compound	symmetry	system	functional	remark	substitutional energy [eV]
MgBeSi2As4	I-4	Ga substituting for Si (site 2 of 2), 1 in 10	r²SCAN+D3(BJ)	-	0.17
InSc2N3	P4/mmm, tetragonal	S on the N site (S_{N}) (next to 1 In and 5 Sc), 1 of 24 replaced	DFT-PBEsol	-	1.01
Al3Cu2	P-3m1, trigonal	As on the Cu site (As_{Cu}), 1 of 12 replaced	PET-MAD-S 1.6 (machine-learned potential)	-	1.53
Na3B20	P2/m	F substituting for B (site 2 of 6), 1 in 40	r²SCAN+rVV10	-	0.64
B8 AlAs	-	Se on the Al site (Se_{Al}), 1 of 18 replaced	PET-OMAD-S (machine-learned potential)	-	1.40
NiRu2Ba3O9	P-3m1, trigonal	Mn on the Ru site (Mn_{Ru}), 1 of 4 replaced	mBEEF	not the ground state; doubtful: it includes the strain energy of another functional's geometry	-1.59
Mo5Sb4	I4/m	Sn substituting for Sb, 1 in 12	DFT-PBEsol	-	0.07
rocksalt HfN	Fm-3m, cubic	Re on the Hf site (Re_{Hf}), 1 of 16 replaced	optB86b-vdW	doubtful: it includes the strain energy of another functional's geometry	4.87
AlRh5Mg2B2	P4/mbm, tetragonal	N on the B site (N_{B}), 1 of 8 replaced	DFT-HSE06	doubtful: it includes the strain energy of another functional's geometry	3.01
Ta2Si	I4/mcm, tetragonal	Hf on the Ta site (Hf_{Ta}), 1 of 16 replaced	DFT-r2SCAN	-	-0.19
YKSiS4	P21, monoclinic	Ba on the Y site (Ba_{Y}), 1 of 4 replaced	r²SCAN+D3(BJ)	-	2.35
Pd7Pt3	P-1, triclinic	Cu on the Pd site (Cu_{Pd}) (site 1 of 4), 1 of 21 replaced	DFT-PBEsol	-	-0.23